Compound  Space group  Case  Functional  Result
Ca2Pd3Sb  P63/mmc  (10-10) facet, slab thickness = 9.7 Å  DFT (r2SCAN)  E_surf 1.04 J m-2
YbCu2Si2  I4/mmm  -  DFT-PBEsol  V/N 15.2 A^3/atom
GdSnO  P4/nmm  neutral V_Gd, relative to the pure elements, supercell of 24 atoms  MACE-MPA-0 (machine-learned potential)  defect formation enthalpy ΔH_f 5.57 eV
PtCu4  I4/m  (001) facet, slab thickness = 7.4 Å  DFT (r2SCAN)  ⟨d_NN⟩ 2.518 Å; separation of the film's two opposite outermost atomic planes 5.536 Å; smallest interatomic separation 2.509 Å